DFT results

Formula & Symmetry & Functional & Calculated band gap [eV] \\
\hline
titanium orthosilicate & I$\bar{4}$m2 & DFT (PBEsol) & 2.18 \\